DFT results

[HISS] Zr2AuAl2 [C2/m], Ga substituting for Au, 1 in 6: density of states within about 0.4 eV of the Fermi level = 0.389 states/eV per atom
[DFT (LDA)] Ti5Zr(10-10) surface [P-62m, no. 189], 8.9 Å thick: work function = 3.44 eV
[r2SCAN+D3(BJ)] MoTaSe4 [Pmma, no. 51], 2D sheet, 1L: cleavage energy = 0.47 J/m2
[hybrid DFT (HSE06)] Ga6P2As3Sb(010) surface [Cm, no. 8], 6.0 Å thick: ionization potential = 5.64 eV
[PET-OMat-S (machine-learned potential)] Ta2Mo3 [R-3m]: elastic constant C44 = 103.7 GPa, Poisson's ratio (Hill average) = 0.330, longitudinal speed of sound in a polycrystal = 5.186 km/s, transverse speed of sound in a polycrystal = 2.615 km/s, elastic Debye temperature = 341.8 K
[DFT (r2SCAN)] ZnLiFrPo2 [I-4m2, no. 119]: formation energy = -0.84 eV/atom
[DFT-PBEsol] MnScCsBr6 [P312, no. 149]: elastic constant C13 = 10.42 GPa, elastic constant C33 = 16.89 GPa, elastic constant C44 = 5.23 GPa, largest spin moment on one atom = 4.462 μB, Poisson's ratio (Hill average) = 0.326
[DFT (r2SCAN)] Cu4AgCa2As3 [P-4m2, no. 115], neutral Ca vacancy (V_Ca), relative to the pure elements, supercell of 30 atoms: formation energy = 3.25 eV
[DFT (r2SCAN)] PdSeO3 (palladium selenite), H atom occupying an O lattice site (H_O) (3-fold site) in a sheet, site fraction 1/18: lattice constant a = 6.912 Å, lattice constant b = 6.897 Å, height between the outermost atoms = 4.599 Å, mean distance from the doped site to its 3 nearest neighbours = 2.046 Å, change in area per atom = 1.319 %
[rVV10] ordered Hf0.75Ti0.25S1.25Se0.75 [Cm, no. 8], 2D sheet, layer count 2: mean distance to the nearest neighbour = 2.538 Å, height between the outermost atoms = 9.092 Å, mean spacing of the layers = 5.985 Å
[DFT (LDA)] InZnPd2(110) surface [Fm-3m, no. 225], 4.4 Å thick: work function = 4.74 eV
[hybrid DFT (HSE06)] Ba2Se3(010) surface [P-1, no. 2], 4.9 Å thick: surface energy = 0.46 J/m2
[DFT (r2SCAN)] Cu4Ru2La3 [C2/m, no. 12]: lattice constant a = 10.98 Å, lattice constant b = 4.225 Å, lattice constant c = 8.300 Å, density = 7.758 g/cm³, mean distance to the nearest neighbour = 2.642 Å, β of the conventional cell = 104.0 °
[DFT (LDA)] Al3CuY3Si2(10-10) surface [P-62m, no. 189], 17.8 Å thick (remark: doubtful: it includes the strain energy of another functional's geometry): surface energy = 1.44 J/m2
[DFT-PBEsol] TiMgSiO5 [P1, no. 1], Bi atom occupying a Mg lattice site (Bi_Mg) (site 2 of 2), site fraction 1/4: lattice constant a = 5.232 Å, lattice constant b = 5.474 Å, lattice constant c = 7.056 Å, mean distance from the doped site to its 5 nearest neighbours = 2.388 Å, change in volume per atom = 4.787 %
[SevenNet-l3i5+D3(BJ) (machine-learned potential)] AgKF6 [R-3m, no. 166]: shear modulus (Hill average) = 8.56 GPa, Young's modulus (Hill average) = 23.18 GPa, elastic constant C11 = 42.97 GPa, elastic constant C12 = 25.41 GPa, elastic constant C13 = 15.25 GPa, elastic constant C33 = 40.86 GPa
[TASK] AgAlO2 [I-42d], (110) surface, 10.5 Å film: computed smallest direct gap = 2.232 eV
[DFT (r2SCAN)] TiSiNbGe3 [C2], neutral Ge vacancy (next to 3 Ge, 3 Nb, 2 Si and 2 Ti), 36-atom cell: density of states within about 0.4 eV of the Fermi level = 0.348 states/eV per atom
[r2SCAN+D3(BJ)] Sc5N4 [R-3m, no. 166], neutral Sc vacancy (V_Sc) (site 3 of 3), 36 atoms per supercell: density of states within about 0.4 eV of the Fermi level = 0.170 states/eV per atom
[DFT-PBEsol] La4PSeS2 [I-4m2, no. 119]: formation energy = -2.05 eV/atom
[hybrid DFT (HSE06)] Al3Pd(100) surface [Pnma, no. 62], 10.1 Å thick: computed band gap = 0.00 eV
[hybrid DFT (HSE06)] Fe2LaSi(11-20) surface [R3m, no. 160], 5.9 Å thick (remark: doubtful: it includes the strain energy of another functional's geometry): surface energy = 1.19 J/m2
[r2SCAN+rVV10] Al4Ru6MoCr [Amm2, no. 38] (remark: doubtful: it includes the strain energy of another functional's geometry): energy of mixing from CrRu3Al2 and MoRu3Al2 in the Cmmm structure = -22.49 meV/atom
[DFT-PBEsol] MgGeP2 [I-42d], Ag substituting for Ge, 12.5% Ag (remark: doubtful: the cell isn't fully relaxed): net spin moment of the cell = 0.000 μB, largest spin moment on one atom = 0.000 μB